Formula  Symmetry  System  Functional  Remark  Result
Al vacancy on Al-terminated L12 Al3Zr(110)  -  ideal cut, lowest-energy termination  PBEsol + transition-state theory with r2SCAN vibrations  the same calculation in r2SCAN missed its lab check on pure metals' adatoms  log10[D$_d$ (cm²/s)] along [001] at T = 300 °C -10.4; log10 of the surface diffusion coefficient for mass transport times layer thickness, δD_s in cm³/s, at 100 °C along [001] for the stoichiometric crystal -28.8; log10 of the surface diffusion coefficient for mass transport times layer thickness, δD_s in cm³/s, at 300 °C along [001] for the stoichiometric crystal -22.2; log10 of the surface diffusion coefficient for mass transport times layer thickness, δD_s in cm³/s, at 400 °C along [001] for the stoichiometric crystal -20.4
α-cristobalite SiO$_2$(101) surface with 4.9 single silanol groups per nm²  -  Si atom (in C4H11O3Si; bonded to 3 O, and to O of the surface) of the adsorbed product of the step O-Si(OEt)3* + H2O → O-Si(OH)(OEt)2* + EtOH (earlier: Si(OEt)4 binds at O-H and loses OEt as EtOH), coverage 0.61 per nm²  PBEsol ΔSCF on r2SCAN+rVV10 geometries  not checked against measurements; the product may have lower forms  core-level Si 2p3/2 binding-energy shift (relative to Si bonded to 4 O in gaseous Si(OEt)4) 0.88 eV
Al(N(CH3)2)2(acac) adsorbed on Al-terminated θ-CuAl2(001)  -  acac: acetylacetonate  rev-vdW-DF2  this method missed its lab check on binding energies  harmonic ΔG$_{ads}$ at 200 °C, 10 Pa -1.04 eV; harmonic ΔG$_{ads}$ at 300 °C, 10 Pa -0.69 eV; harmonic ΔG$_{ads}$ at 400 °C, 10 Pa -0.35 eV
interstitial N$_2$ molecule in a-InGaZnO of composition In:Ga:Zn = 4:1:1  -  mean over sites beside voids, Fermi level at the conduction band minimum, against N2 gas  HSE06 (relaxed in HSE06)  a learned potential made the glass; not checked against measurements; without dispersion  E$_f$ (q = 0) 1.34 eV
oxygen vacancy in amorphous InGaZnO$_4$  -  -  HSE06  a learned potential made the glass; not checked against measurements  site-to-site standard deviation of the minimum single-hop vacancy migration barrier, q = +2 0.28 eV
As2Se3  C2/m  Ge on Se's site, on the 4i site with 3 As neighbours at a mean 2.64 Å  r2SCAN+rVV10 with HSE06 band edges  a lower state may be missing; this method missed its lab check  (2-/0) CTL above the VBM 0.49 eV; (2-/0) CTL below the CBM 0.57 eV
gas-phase reaction CH3CH2OH + Si(OCH3)(OSiH3)3 → CH3OH + Si(OSiH3)3(OCH2CH3)  -  second reactant: a molecular model of a methoxy group; surface modeled: silica  transition-state theory with Eckart tunneling on ωB97M-V//ωB97X-D3(BJ)  not checked against measurements  log10(k$_∞$/k$_{coll}$) at 100 °C -17.9; log10(k$_∞$/k$_{coll}$) at 200 °C -15.8; log10(k$_∞$/k$_{coll}$) at 300 °C -14.3; log10(k$_∞$/k$_{coll}$) at 400 °C -13.2
Ru(0001), with a full layer of H in fcc hollows versus methylated amorphous SiO2 (a model of SiOCH), with 2.8 Si-CH3 and 1.4 OH per nm²  -  initial uptake of bis(ethylcyclopentadienyl)ruthenium after the inhibitor (dimethylamino)trimethylsilane (100 Pa; a full layer wherever it stays), precursor at 10 Pa  transition-state theory on r2SCAN+rVV10 (no better than guessing on published processes)  this method missed its lab check on sticking probabilities; first steps on ideal surfaces, not a film's selectivity; one patch of a glass that a learned potential made; the slab may have a lower form; this approach missed its lab check on selectivity; uptake on H-covered Ru may be too high  log10 of the uptake rate on H-covered Ru over that on SiOCH (150 °C) 15.6; log10 of the uptake rate on H-covered Ru over that on SiOCH (250 °C) 11.6; log10 of the uptake rate on H-covered Ru over that on SiOCH (350 °C) 9.1
an isolated pair of neutral F and Sb atoms  -  lowest electronic state found, head-on collision, by centre-of-mass energy  scalar-relativistic r2SCAN  not checked against measurements  distance of closest approach at 1 eV 1.480 Å; distance of closest approach at 3 eV 1.432 Å; distance of closest approach at 10 eV 1.321 Å; distance of closest approach at 30 eV 1.163 Å; distance of closest approach at 100 eV 0.942 Å; distance of closest approach at 300 eV 0.704 Å
Al at the Σ9 (221)[1-10] symmetric tilt grain boundary in fcc Rh  -  substituting for Rh, 4.62 solute atoms per nm²  PBEsol + Landauer transport  the same calculation in r2SCAN missed its lab check on pure metals' clean boundaries; may not be converged  solute contribution to the specific grain boundary resistance 0.269 fΩ m²; ASR (area-specific resistance) 0.676 fΩ m²; ⟨R⟩, average electron reflection probability 60.2 %; Landauer conductance divided by cross-sectional area 0.8913 ×10¹⁵ S/m²
GeNbPt  Pnma, orthorhombic  r2SCAN structure, axes b < a < c  r2SCAN + SOC + Boltzmann transport with a constant mean free path  the same calculation in r2SCAN missed its lab check  apparent carrier density 1/(e·abs(⟨R$_H$⟩)) at 295 K 2.03 ×10²² cm⁻³; carrier Hall mobility normalised to a mean free path of 1 nm at 295 K 1.34 cm² V⁻¹ s⁻¹
layered hexagonal (held flat) GaN with Zn on 8.33% of the cation sites and Hf on 8.33% of the cation sites  -  stress-free, one quasi-random Ga40Zn4Hf4N48 cell  r2SCAN+rVV10  -  Ga effective coordination number 3.6; average bond length l$_{av}$ of Ga 1.948 Å; Zn effective coordination number 3.4; average bond length l$_{av}$ of Zn 2.012 Å; Hf effective coordination number 4.4; average bond length l$_{av}$ of Hf 2.073 Å
isolated neutral Ni–Pt atom pair  -  lowest electronic state found, relative to the separate atoms  scalar-relativistic ωB97M-V  not checked against measurements  interaction potential at an internuclear distance of 0.8 Å 431.0 eV; interaction potential at an internuclear distance of 0.9 Å 255.0 eV
N$_2$H$_4$ adsorption complex on an isolated two-dimensional MoS$_2$ single layer  -  coverage 0.72 per nm², intact  r2SCAN+rVV10  not checked against measurements  adsorption energy (negative if bound) -0.28 eV
polar orthorhombic (Pca21) Hf$_{0.5}$Zr$_{0.5}$O$_2$ with Te on 3.12% of the cation sites  -  stress-free, one quasi-random Zr16Hf15TeO64 cell, uniform polarization reversal with oxygen crossing the cation planes, through Pbcm  LDA  not checked against measurements  polarisation switching barrier 153.4 meV per formula unit; energy of the switched state referenced to the as-built state, dopants staying on the same sites 0.3 meV per formula unit; ferroelectric polarization P$_s$ along c, half of the total reversal 2P_s 68.3 μC cm⁻²
unmodified HfO$_2$(001) in the monoclinic phase  -  ordered monolayer of the phosphonic acid C11H25O3P (R-PO(OH)2 → RPO3H* + H*, R = undecyl, H* on a surface anion), 2.53 molecules per nm², 2 per cell  rev-vdW-DF2  protons moved, so the layer isn't quite the equation's product; includes a rearrangement of the surface  n(gauche) for the tail bonds 0 per cell; average number of bonds anchoring the adsorbate to the surface 4 per molecule; average length of the bonds between the molecule's oxygen and surface hafnium 2.24 Å
splitting of a free CHFBr molecule into neutral CHBr and F fragments  -  -  PBE0-D3(BJ)//ωB97X-D3(BJ)  not checked against measurements; a ground state's spin is unsure  bond dissociation energy (BDE) at 0 K 5.04 eV
(111) surface of iridium with 25% of its fcc hollows occupied by oxygen in a 2×2 superstructure  -  Cl atom (bonded to Ir of the surface; one of 3 alike) of reacted GeCl4 (split into ClGe (on Ir) and 3 × Cl (on Ir)), coverage 0.98 per nm²  RPBE ΔSCF on r2SCAN+rVV10 geometries  not checked against measurements; other products may be lower  ΔBE(Cl 2p3/2) vs. Cl bonded to Ge in GeCl$_4$(g) (adsorbate-free surface work function Φ added) -3.90 eV
gaseous SiHBrI2⁻  -  doublet, anion of: bromodiiodosilane  ωB97X-D3(BJ)  -  vibrational zero-point energy 0.294 eV; lowest harmonic vibrational frequency 47 cm⁻¹; highest ν$_{harm}$ 2186 cm⁻¹
Ge-substituted ZrO$_2$ (monoclinic, P21/c) with a Ge cation fraction of 18.8%  -  stress-free, one quasi-random Zr26Ge6O64 cell  PBEsol  not checked against measurements; the monoclinic phase is strongly distorted  theoretical electronic band gap (counting any defect levels) 3.38 eV
splitting of chemisorbed C$_2$H$_2$ into adsorbed CHC and a hydrogen adatom on Si-terminated MoSi$_2$(112) with the tetragonal structure  -  -  r2SCAN+rVV10//rev-vdW-DF2  not checked against measurements  surface reaction energy ΔE, each adsorbate in its own cell -0.24 eV
gas-phase dissociation AlMe2F → AlMe2 + F  -  -  CCSD(T)//ωB97X-D3(BJ)  not checked against measurements  bond dissociation energy (BDE) at 0 K 6.96 eV
SiH$_4$ on β-Si$_3$N$_4$(0001) with 6.0 Si-H and 6.0 NH per nm²  -  coverage 0.67 per nm², intact  r2SCAN+rVV10  -  closest nonbonded contact between adsorbate Si and surface H 2.98 Å; largest change in Si–H bond distance upon adsorption 0.005 Å
Ni(acac) adsorbed on Ni/Si-terminated NiSi(010) (axes b < a < c)  -  acac: acetylacetonate  optB88-vdW//rev-vdW-DF2  the same calculation in rev-vdW-DF2 missed its lab check  ΔE$_{form}$ (ref. Ni(s), CH$_4$(g), H$_2$O(g), H$_2$(g)) 3.34 eV